{"compound": "CB4Cl6O", "space_group": "R3m", "method": "rVV10", "minimum optical phonon frequency ω_min at the Γ point (imaginary modes negative) [cm^-1]": 32.56}